Computed values

LAK on r²SCAN geometries gives a Ga atom (with a share of the trapped electrons; neighbours O at 1.85, 1.93 and 1.98 Å; nearest metal Ga at 2.41 Å; 4.66 Å from the defect) at interstitial H (charge -1; as a hydroxyl; nearest metals Ga at 2.4 Å, Zn at 2.5 Å, Zn at 2.5 Å, In at 2.5 Å and Zn at 2.6 Å) in a-In–Ga–Zn–O with cation ratio In:Ga:Zn = 2:1:3 (remark: such values missed their lab check; a learned potential made the glass; it may ionize in a larger cell; metals trap two of the electrons, and in HSE06 such forms are almost never as stable as charge +1; includes a lasting rearrangement of the glass) a quadrupole coupling C_Q of ⁷¹Ga of -34.0 MHz and a field-gradient asymmetry η of 0.33.

r²SCAN-D4//ωB97X-D3(BJ) gives the gas-phase dissociative electron attachment e⁻ + Sn(SiMe3)Cl3 → SnCl3 + SiMe3⁻ (remark: not checked against measurements) a thermochemical threshold energy at 0 K of 2.20 eV.

DFT (r2SCAN) gives a Ga atom (neighbours O at 1.88, 1.91, 1.93, 1.99 and 1.99 Å; nearest metal In at 2.71 Å; 4.28 Å from the defect) at an O vacancy (charge +1; the missing O was bonded to 3 Ga; nearest metals Ga at 1.7 Å, Ga at 1.9 Å, Ga at 2.6 Å, Ga at 3.4 Å and Zn at 3.4 Å) in amorphous In-Ga-Zn oxide (In:Ga:Zn = 1:2:1) (remark: a learned potential made the glass; this form is never the stable one in HSE06) a net s spin on the atom (in its PAW sphere) of 0.001 electrons, a net p spin on the atom (in its PAW sphere) of 0.002 electrons and a net d spin on the atom (in its PAW sphere) of 0.001 electrons.

r²SCAN+rVV10 predicts that ScCp3 adsorbed on α-cristobalite SiO2(101) with 4.9 single silanols per nm² (coverage 0.61 per nm², intact) (remark: partly dissociated, with a bond stretched by over 18%) has a net Bader charge on the adsorbate of 0.04 e and a vacuum level shift on adsorption of 0.03 eV.

RPBE predicts that diffusion of the Al vacancy along the Σ5 (310)[001] symmetric tilt grain boundary in CsCl-type RuAl (remark: not checked against measurements; not relaxed in its magnetic state) has a migration barrier in the easiest direction minus the bulk's of -2.18 eV and a migration barrier in the easiest direction minus the bulk's, plus the segregation energy of -3.29 eV.

hybrid DFT (HSE06) gives an O atom (bonded to 2 Si at 1.59 to 1.62 Å with an angle of 132°; 4.7 Å into the amorphous Si2N2O from the interface) in a stack of Si2N2O/Si(001) (remark: one small model of the interface) an intrinsic-atomic-orbital (IAO) charge of O (ground state) of -0.91 e.

r²SCAN+rVV10 gives the reaction SiH3CH3(g) → SiH2CH3* + H* (dissociative adsorption) at facing atoms of two dimer rows (bare Si and bare Si) on 2×1-reconstructed clean Si(001) (2.36 nm² cell) a Si-Si distance at the transition state (a bond that the reaction forms) of 3.19 Å, a H-Si distance at the transition state (a bond that the reaction forms) of 1.70 Å, a Si-H distance at the transition state (a bond that the reaction breaks) of 1.64 Å and a lower bound on the transition state's imaginary frequency of 48 cm-1.

LAK on r²SCAN geometries predicts that an O atom (of a hydroxyl; neighbours Zn at 2.01 Å (which has 4 O), Zn at 2.08 Å (5 O), In at 2.36 Å (6 O); H at 0.970 Å; 0.97 Å from the defect) at interstitial H (charge +1; as a hydroxyl; nearest metals Zn at 2.4 Å, Zn at 2.6 Å, Zn at 2.9 Å, In at 2.9 Å and In at 3.4 Å) in a-In–Ga–Zn–O with cation ratio In:Ga:Zn = 1:1:2 (remark: such values missed their lab check; a learned potential made the glass) has a quadrupole coupling C_Q of ¹⁷O of -7.01 MHz and a field-gradient asymmetry η of 0.18.

DFT (r2SCAN) predicts that an O atom (bonded to 2 In and 1 Ga at 1.88 to 2.20 Å) in non-crystalline InGaZnO4 formed by cooling at 3 kelvin per picosecond (defect-free, quenched sample 4) (remark: such values missed their lab check; a learned potential made the glass) has a quadrupole coupling C_Q of ¹⁷O of 5.52 MHz and a field-gradient asymmetry η of 0.44.

B3LYP-D4/C-PCM gives the second transition state in the aqueous oxidation of the Si-Si bond of Si(OSiH3)(SiH3)2-SiH3 (a cluster model of silicon under its native oxide) by HO2⁻ (3 further explicit waters, etchant at 1 mol/L, multistep oxidation; at this point: Si-O forms and Si-O breaks) a Si-Si distance (bond to the leaving group) of 2.328 Å, a magnitude of the imaginary frequency of 51 cm-1, a Si-O distance (forming bond) of 2.739 Å and an angle between the forming bond and the bond to the leaving group of 47 degrees.

r²SCAN+rVV10 gives the SnS2 monolayer supported on a polar α-In2Se3-like Ga2Se3 monolayer (1×1 on 1×1 cells, the polar layer strained to fit, as the polar layer's dipole switches from away from SnS2 to toward it) (remark: not checked against measurements; rough, as the gap is nearly or fully closed) a change in energy of 0.12 meV/Å², a change in the conduction band offset (SnS2's edge minus the polar layer's) of -0.960 eV and a change in the mean electrostatic potential at SnS2's atoms relative to the polar layer's of 0.953 V.

scalar-relativistic r²SCAN gives a free pair of neutral fluorine and iodine atoms (lowest electronic state found, classical scattering by the repulsive part of the potential, by centre-of-mass energy) (remark: not checked against measurements) a momentum-transfer cross section (at 100 eV) of 3.24 Å², a momentum-transfer cross section (at 300 eV) of 2.00 Å², a momentum-transfer cross section (at 1000 eV) of 0.979 Å² and a momentum-transfer cross section (at 3000 eV) of 0.455 Å².

DFT (r2SCAN) predicts that a Sr dopant on a Zr site in polar orthorhombic ZrO2 (remark: this charge state isn't settled) has a distance from the Sr atom to its nearest neighbour, O (charge +2) of 2.26 Å, a displacement of the Sr atom from the lattice site (charge +2) of 0.26 Å, a distance from the Sr atom to its nearest neighbour, O (charge +1) of 2.25 Å and a displacement of the Sr atom from the lattice site (charge +1) of 0.08 Å.

DFT-PBEsol gives Sc on Mo's site at the 1/2⟨111⟩ screw dislocation in Mo in Im-3m (Burgers vector 1/2⟨111⟩, line along ⟨111⟩, one defect per 8.1 Å of line) (remark: the same calculation in r2SCAN missed its lab check in other metals) a binding energy to the dislocation (positive if they attract) of 0.13 eV.

r²SCAN+rVV10 gives a cluster of 5 Pd atoms on the clean W termination of WC(0001) (lowest flat-lying form) a shortest Pd-Pd distance within the cluster of 2.86 Å, a shortest distance to a surface W atom of 2.59 Å, a net Bader charge on the cluster of -2.44 e, a net Hirshfeld spin moment on the cluster of 0.0 μB and an adhesion energy against the free cluster frozen in this shape (positive if bound) of 18.01 eV.

DFT (r2SCAN) gives an O atom (bonded to 2 In and 1 Ga; 2.84 Å from the defect) at interstitial H (charge -1; as H on metal; nearest metals In at 1.8 Å, In at 2.1 Å, Ga at 2.9 Å, In at 3.0 Å and Ga at 3.4 Å) in a-In–Ga–Zn–O with cation ratio In:Ga:Zn = 2:3:1 (remark: not checked against measurements; a learned potential made the glass; usually not the lowest form at this charge; without the cell's charged background, about 0.2 eV higher per unit of positive charge; with the core hole its sign may differ) an initial-state O 1s binding-energy shift (relative to its element's mean in the defect-free film) of -0.29 eV and an initial-state O 1s binding-energy shift (relative to the same atom without the defect) of -0.16 eV.

r²SCAN+rVV10//rev-vdW-DF2 predicts that the reaction CHCCC* → CCCC* + H* on Ru(10-15) (remark: the same calculation in rev-vdW-DF2 missed its lab check) has an activation barrier from the adsorbed reactant of 0.64 eV.

scalar-relativistic LDA gives a free pair of neutral arsenic and silver atoms (lowest electronic state found, spin-unrestricted) (remark: the basis may hold a barely bound electron too tightly; unlike r2SCAN's) a net number of unpaired spins (0.35 Å apart) of 2.

PBE0-D3(BJ)//ωB97X-D3(BJ) predicts that dissociative electron ionization of gaseous Co(allyl) to the allyl cation, a neutral cobalt atom and 2 electrons (remark: not checked against measurements) has a thermochemical threshold energy at 0 K of 9.92 eV.

RPBE//rev-vdW-DF2 gives the reaction Al(CH3CH(CH2)CH3)2(CH2CHCH2)* → Al(CH3CH(CH2)CH3)(CH2CHCH2)* + CH3CH(CH2)CH3* on Al/Rh-terminated RhAl(110) (remark: no saddle was found on the path) an energy of the proposed path's top relative to the gas-phase reactant of -0.47 eV.

r²SCAN+rVV10 with PBEsol's Born charges and ε∞ predicts that rutile TiO2 with 2 Y_Ti and 1 V_O per 8-f.u. cell (lowest arrangement found, (001) film at +2% biaxial strain, space group Imm2, the ideal rutile cell's axes a ≤ b, single domain at 0 K and fixed strain) (remark: this method missed its lab check; undoped rutile TiO2 comes out much too soft) has a lowest principal static permittivity of 13.5, a middle principal static permittivity of 39.3 and a highest principal static permittivity of 58.2.

rev-vdW-DF2 gives HMe-amd adsorbed on Al/Ir-terminated IrAl(110) (HMe-amd: N,N'-dimethylacetamidine) (remark: this method missed its lab check on binding energies) a harmonic free energy of adsorption at 10 Pa (200 °C) of -0.06 eV, a harmonic free energy of adsorption at 10 Pa (300 °C) of 0.26 eV and a harmonic free energy of adsorption at 10 Pa (400 °C) of 0.59 eV.

scalar-relativistic r²SCAN predicts that an isolated pair of neutral Ca and Au atoms (lowest electronic state found, spin-unrestricted) has a net number of unpaired spins (1.3 Å apart) of 1, a net number of unpaired spins (1.4 Å apart) of 1, a net number of unpaired spins (1.5 Å apart) of 1, a net number of unpaired spins (1.6 Å apart) of 1, a net number of unpaired spins (1.8 Å apart) of 1 and a net number of unpaired spins (2 Å apart) of 1.

PBE0-D3(BJ)//ωB97X-D3(BJ) gives gaseous GeMe(OMe) (name: methoxo(methyl)germanium) (remark: not checked against measurements) a vertical ionization energy of 8.48 eV, an adiabatic ionization energy of 8.13 eV, a vertical electron affinity of 0.23 eV, an adiabatic electron affinity of 0.44 eV and an anion vertical detachment energy of 0.57 eV.

hybrid DFT (HSE06) predicts that the O-Si pair (O_{i}–Si_{Hf}) in monoclinic HfO2 (charge +1, spin 1/2, about C1 symmetry, nucleus: O with 1 O at 1.32 Å, 1 Si at 1.83 Å and 1 Hf at 2.68 Å, part of the defect and with the most spin) (remark: the sign means little, as η is near 1) has a quadrupole coupling eQVzz/h of ¹⁷O of 12.2 MHz and a field-gradient asymmetry η of 0.99.

ωB97X-D3(BJ) gives the gas-phase protolysis WH2Cp2 + N2H4 → WH2(NH2NH)Cp + CpH a W-C distance (reacting bond in the first reactant) of 2.22 Å, a W-C Mayer bond order (reacting bond in the first reactant) of 2.46, a Hirshfeld charge on the W in the first reactant of 0.17 e, a H-N distance (reacting bond in the second reactant) of 1.02 Å and a H-N Mayer bond order (reacting bond in the second reactant) of 0.99.

r²SCAN + T-matrix and Boltzmann transport predicts that F on P's site in zinc-blende BP in F-43m (neutral, F relaxed off the site, 1e20 defects/cm³) (remark: this method missed its lab check) has a mean phonon-defect scattering rate from the mass change alone (1.5 THz) of 0.0050 ns⁻¹, a mean phonon-defect scattering rate from the mass change alone (2 THz) of 0.016 ns⁻¹, a mean phonon-defect scattering rate from the mass change alone (3 THz) of 0.083 ns⁻¹, a mean phonon-defect scattering rate from the mass change alone (4 THz) of 0.28 ns⁻¹, a mean phonon-defect scattering rate from the mass change alone (6 THz) of 1.8 ns⁻¹ and a mean phonon-defect scattering rate from the mass change alone (8 THz) of 8.9 ns⁻¹.

r²SCAN-D4//ωB97X-D3(BJ) predicts that the reactant adduct of the vapor-phase abstraction step TiCl4 + SiCl3 → TiCl3 + SiCl4 (doublet) (remark: not checked against measurements) has an enthalpy at 298 K relative to the separated reactants of -14.1 kJ/mol.

PBE0-D3(BJ)//ωB97X-D3(BJ) gives the gas-phase dissociative ionization e⁻ + SiMeF3 → SiF3⁺ + CH3 + 2 e⁻ (remark: not checked against measurements) a thermochemical threshold energy at 0 K of 13.46 eV.

optB86b-vdW predicts that antiparallel bilayer HfSe2 sliding from AbC AcB to AbC BaC stacking (under a vertical pressure of 2 GPa, sites lettered from the bottom, anions in capitals) (remark: not checked against measurements) has a lattice constant (fixed at the lone layer's) of 3.728 Å, a change in the electrostatic potential step (vacuum above minus below) of -197.2 mV, a switchable 2D polarization (half the magnitude of the change in the vertical dipole per area) of 0.873 pC/m, a 2D elastic constant C11 of one layer of 73.1 N/m and a 2D elastic constant C12 of one layer of 13.6 N/m.

CCSD(T)//ωB97X-D3(BJ) predicts that the GeH2⁺ (weakly bound adduct) + Cl + 2e⁻ channel in electron-impact ionization of gas-phase GeH2Cl (remark: not checked against measurements) has a thermochemical threshold energy at 0 K of 11.85 eV.

B2GP-PLYP-D3(BJ)//ωB97X-D3(BJ) gives the gas-phase dissociative electron attachment e⁻ + ZrF4(NHMe2) → ZrF3(NHMe2) + F⁻ (remark: not checked against measurements) a thermochemical threshold energy at 0 K of 3.43 eV.